Calculated properties

Formula & Symmetry & Case & Theory & Remark & Result \\
\hline
amorphous In-Zn-O with In:Zn = 5:1 & - & hydroxyl's H at interstitial H (charge -1; with two electrons trapped on metals) & DFT (r2SCAN) & such values missed their lab check, which had only other elements; a learned potential made the glass; most sites may ionize in a larger cell; some sites aren't minima in HSE06; most sites include a lasting rearrangement of the glass; most sites are probably less stable than at charge +1 & ²H nuclear quadrupole coupling constant C_Q (mean absolute value, 29 sites) 0.214 MHz; minimum magnitude of the ²H quadrupolar coupling constant C_Q over 29 sites 0.104 MHz; maximum magnitude of the ²H quadrupolar coupling constant C_Q over 29 sites 0.283 MHz; 1σ dispersion in the magnitude of C_Q (e²qQ/h) for ²H over 29 sites 0.052 MHz; absolute ²H quadrupole coupling constant C_Q, averaged over the 7 sites where the attached O is coordinated by 2 In and 1 Zn 0.202 MHz; size of the quadrupole coupling C_Q of ²H, mean over the 12 sites where its O is bonded to 3 In 0.227 MHz \\
magnesium monoxide (MgO) & - & vacancy–nitrogen complex (V_Mg–N_O), charge +1, spin 1, about Cs symmetry, nucleus: Mg with 5 O at 1.94 to 2.16 Å and 1 N at 2.17 Å, 2.17 Å from the atom with the most spin & DD-PBE0 on HSE06 geometries & the isotropic part lacks core polarization & ²⁵Mg Fermi contact term a_iso 1.25 MHz; anisotropic ²⁵Mg hyperfine coupling constant b (A∥ = a + 2b) -0.52 MHz \\
InGaZnO4 & P2/m & Sn on Ga's site next to W on In's site, with its cations ordered, on the In site with 6 O neighbours at a mean 2.19 Å, net spin 1 μB at charge +3 and 2 μB at charge +2 & HSE06 + one-dimensional multiphonon theory & the same atoms are lower as another defect; the pair isn't bound at some charges; from an extrapolated curve; other routes probably dominate; such values missed their lab check badly, and real capture can be far faster & direct multiphonon-emission cross section for conduction-band electron capture at room temperature, q = +3 6.1e-16 cm²; direct multiphonon-emission cross section for conduction-band electron capture at 150 K, q = +3 1.2e-15 cm²; direct multiphonon-emission cross section for conduction-band electron capture at 450 K, q = +3 4.1e-16 cm²; electron capture coefficient Cn at room temperature by direct multiphonon capture, initial charge state +3 1.4e-08 cm³/s; activation energy of the electron capture cross-section near 300 K, charge state +3 -0.02 eV \\
amorphous Ga-Zn-O with Ga:Zn = 1:1 & - & O atom (bonded to 1 Ga and 2 Zn; 2.62 Å from the defect) at an O vacancy holding one H (charge -1; as H on metal; the missing O was bonded to 2 Ga and 1 Zn; nearest metals Ga at 1.2 Å, Ga at 1.7 Å, Zn at 2.7 Å, Ga at 3.5 Å and Zn at 3.6 Å) & DFT (r2SCAN) & not checked against measurements; a learned potential made the glass; metals trap two of the electrons; without the cell's charged background, about 0.2 eV higher per unit of positive charge; with the core hole its sign may differ & initial-state contribution to the O 1s binding energy shift from the average over O atoms in the defect-free film -0.48 eV; initial-state chemical shift of the O 1s XPS binding energy from the same atom's defect-free value -0.13 eV \\
Ga2O3 (amorphous) & - & O atom (bonded to 2 Ga; to 3 Ga without the defect; 3.68 Å from the defect) at an O vacancy (charge 0; the missing O was bonded to 3 Ga; nearest metals Ga at 1.4 Å, Ga at 1.5 Å, Ga at 2.3 Å, Ga at 3.3 Å and Ga at 3.3 Å) & DFT (r2SCAN) & not checked against measurements; a learned potential made the glass; with the core hole its sign may differ & initial-state contribution to the O 1s binding energy shift from the average over O atoms in the defect-free film -1.29 eV; initial-state chemical shift of the O 1s XPS binding energy from the same atom's defect-free value -0.75 eV \\
antipolar orthorhombic (Pbca) HfO2 with uncompensated vacancies on 3.12% of the O sites & - & clamped to the polar phase's (001) plane at -2% biaxial strain, in its own lowest orientation, Hf32O62 cell & HSE06 on r²SCAN+rVV10 geometries & not checked against measurements & ΔE relative to the polar Pca2_1 film -52.3 meV per formula unit \\
Ni_i in amorphous HfAl2O5 & - & charge q = +2, EF − E_VBM = Eg/2, mean of the per-cell minimum-energy sites & r²SCAN+rVV10 on r²SCAN geometries & not checked against measurements; a learned potential made the glass; the glass settled further in some cells & dissolution energy relative to bulk Ni 0.86 eV; dissolution energy with respect to a free Ni atom -3.99 eV \\
Si(001)-2×1, clean, simulated with four surface dimers per cell & - & neutral In atom on Si's site, 1.18 nm² surface cell & r²SCAN+rVV10 & this method missed its lab check; may include the trapping of the dopant's carrier & energy change on moving the atom from the ninth to the sixth layer -0.06 eV \\
zircon-type hafnium(IV) silicate & - & hydrogen–fluorine complex (H_i–F_O), charge -1, spin 1/2, about C1 symmetry, nucleus: O with 1 Si at 1.61 Å and 2 Hf at 2.20 Å, 2.2 Å from the atom with the most spin & r²SCAN on HSE06 geometries & this charge is never the stable one; the sign means little, as η is near 1 & ¹⁷O CQ 2.53 MHz \\
β-Si3N4(0001) slab terminated by 6.0 NH2 and 6.0 NH per square nanometer of surface & - & N atom (in C12H29N3Ta; bonded to 2 C and Ta; one of 2 alike) of the adsorbed product of the step N-H* + Ta(NtBu)(NEt2)3 → N-Ta(NtBu)(NEt2)2* + HNEt2, surface concentration Γ = 0.67 nm⁻² & PBEsol ΔSCF on r²SCAN+rVV10 geometries & its lab check passed, but had no case like this; the product may have lower forms & N 1s BE (vs. E_vac of the adsorbate-free surface, one-point calibration to experiment) 402.17 eV; N 1s CLS relative to the substrate component 1.62 eV \\
hexagonal La2O3 & P-3m1 & Hf on La's site next to interstitial O, charge 0, spin 1/2, about Cs symmetry, nucleus: La with 7 O at 2.37 to 2.71 Å, 2.56 Å from the atom with the most spin, mean of 2 alike & DD-PBE0 on HSE06 geometries & this charge is never the stable one; the isotropic part lacks core polarization & ¹³⁹La Fermi contact hyperfine coupling -10.9 MHz; anisotropic ¹³⁹La hyperfine coupling constant b (A∥ = a + 2b) 1.18 MHz \\
amorphous multicomponent oxide with In, Ga and Zn cations in a mole ratio of 1:4:1 & - & O atom (neighbours Ga at 1.84 Å (which has 5 O), Ga at 1.89 Å (5 O), Ga at 2.01 Å (6 O)), quenched sample no. 3, free of defects, convolved with a 1 eV broadening function, energies calibrated on the observed peak of ZnO & r²SCAN with a full core hole & such values missed their lab check; a learned potential made the glass & O K-edge absorption threshold (taken at a cross-section of 0.25 Mb) 532.65 eV; O K-edge XAS centroid (528–548 eV) 538.91 eV; O K-edge XANES peak energy (peak 1 of 3) 535.2 eV; photon energy of O K-edge absorption peak 2 of 3 538.1 eV; O K-edge absorption peak energy (3rd of 3 peaks) 539.8 eV \\
adsorbed Cu monomer on a pseudomorphic Au double layer on Ru(0001) & - & - & RPBE & not checked against measurements; the adatom is metastable, as it's lower once it enters or rearranges the surface; the added element's arrangement is assumed & exchange diffusion barrier with a surface atom 0.678 eV \\
monoclinic zirconium(IV) oxide & P21/c & yttrium–aluminum complex (Y_Zr–Al_Zr), charge -1, spin 1/2, about C1 symmetry, nucleus: Y with 7 O at 2.16 to 2.57 Å, part of the defect, 2.57 Å from the atom with the most spin & DD-PBE0 on HSE06 geometries & this charge is never the stable one & local spin population from Voronoi analysis 0.008 electrons \\
Si-rich hydrogenated amorphous silicon nitride (a-SiN:H, 13 at.% H, Si52N56H16 supercell) & - & reaction Si-H + HBr → Si-Br + H2 of one molecule with one Si-H bond, a single 1.49 Å bond taken as typical, Si under attack has 2 Si–H and 2 Si–N bonds, leaving H is bonded to 1 Si & rev-vdW-DF2 on r²SCAN+rVV10 geometries & not checked against measurements; the glass is a bond-switching model & reactant complex energy with respect to the isolated molecule and the empty glass 1.05 eV \\
aqueous oxidation of the Si-Si bond of SiH3-SiH3 (a cluster model of silicon) by H2O2 with H3O⁺ & - & microsolvated by 3 additional waters, 1 M etchant with its components preassociated, oxidation in a single step & r²SCAN-D4/SMD//B3LYP-D4 & this method missed its lab check; another saddle is lower in this method & largest free energy barrier at 25 °C measured from the reactants or any preceding minimum 98.3 kJ/mol; log10 of the per-bond transition state theory rate in s⁻¹ at 25 °C with 1 M preformed etchant complex -4.4 \\
Ir(111) (clean) & - & band of the antisymmetric Ir-O stretch of O bonded to three Ir (2 modes per cell) at the reacting site after the step MoO2Cl2 → MoOCl2* + O*, cell area 1.0 nm² & r²SCAN+rVV10 & such values missed their lab check in r2SCAN+rVV10; the product may have lower forms & minimum harmonic wavenumber among the band's modes 370 cm-1; harmonic wave number of the uppermost mode in the band 376 cm-1 \\
wurtzite GaN with 8.33% Be and 8.33% Ge on the cation sublattice & - & unstressed, one Ga40Be4Ge4N48 SQS, uniform polarity inversion across the flat-layer hexagonal state & DFT (PBEsol) & not checked against measurements & ferroelectric switching barrier 431.4 meV per formula unit; E_reversed − E_initial (dopants fixed in place) -0.8 meV per formula unit; switched charge density along c divided by two (Ps) 136.3 μC/cm2 \\
third intermediate in the aqueous cleavage of the Si-Si bond of SiH2(OH)-SiH3 (a cluster model of silicon) by HF2⁻ with NH4⁺ & - & 3 further explicit waters, etchant at 1 mol/L, its parts already together, associative path; at this point: with the bond broken and a new group on the center & ωB97M-V/SMD//B3LYP-D4 & - & net atomic charge of the silicon centre from intrinsic atomic orbitals 1.45 e; IAO atomic charge on the departing Si atom -0.23 e \\
bare monoclinic HfO2(-111) & - & C atom (bonded to O and Co; one of 5 alike) of intact adsorbed dicobalt hexacarbonyl tert-butylacetylene, coverage 0.76 per nm² & HSE06 ΔSCF on r²SCAN+rVV10 geometries & not checked against measurements; at best metastable, as a reacted form is lower; less sure, as electrons probably drifted into a level that the hole pulls down & core-level C 1s binding-energy shift (relative to C bonded to O and Co in gaseous CCTBA, a mean over 6 such atoms) -1.04 eV \\
ruthenia (RuO2) & P42/mnm & V_Ru–Ar complex, Ar adjacent to 6 O, incl. Ru vacancy formation, μ_Ar from Ar(g), μ_Ru from pure Ru & DFT (r2SCAN) & not checked against measurements; run without spin, though r2SCAN would give the crystal moments & dissolution energy neglecting zero-point vibrations 7.44 eV; ZPE-corrected solution energy 7.49 eV \\
interstitial O near the interface of amorphous Al2O3 on amorphous SiO2 & - & 0.5 Å into the amorphous Al2O3 from interface 2, bonded to 1 O + 1 Si at charge +1, bonded to 1 Al + 1 Si at charge -2 & HISS & one site in one model; shallow levels aren't counted; the defect moves or rebonds away from this site & energetically favored charge state with the Fermi level at the top of the valence band of amorphous Al2O3 1 e; stable charge q with the Fermi energy at the amorphous Al2O3 conduction-band edge -2 e \\
the aqueous cleavage of the Si-O bond of Si(OH)3-OAs(OH)2 (a cluster model of arsenic-doped oxide) by HF with H3PO4 & - & 3 further explicit waters, etchant at 1 mol/L, its parts already together, associative path & PBE0-D3(BJ)/SMD//B3LYP-D4 & this method missed its lab check & free energy of the pre-reaction complex with respect to the isolated reactants at 25 °C 3.3 kJ/mol; ΔG_TS1 referenced to the separate reactants (Si–F bond making and H transfer, T = 25 °C) 47.3 kJ/mol; ΔG(INT1, adduct) at 25 °C relative to separated reactants 19.0 kJ/mol; Gibbs free energy of the second transition state (H transfer) relative to the separated reactants at 25 °C 20.2 kJ/mol; Gibbs free energy change from the separated reactants to the second intermediate, an adduct, at 25 °C 22.6 kJ/mol; free energy of the third transition state (Si-O bond breaking) with respect to the isolated reactants at 25 °C 33.5 kJ/mol \\
bare WC(0001), ending in W & - & ordered monolayer of the carboxylic acid C19H38O2 (R-COOH → RCOO* + ½ H2, R = octadecyl), grafting density 5.47 molecules/nm², 2 per simulation cell & BEEF-vdW on rev-vdW-DF2 geometries & this kind of calculation missed its lab check; such changes were mostly too negative; a carboxylate has bent over, and binds through its carbon too & WF shift vs. uncoated substrate -1.11 eV \\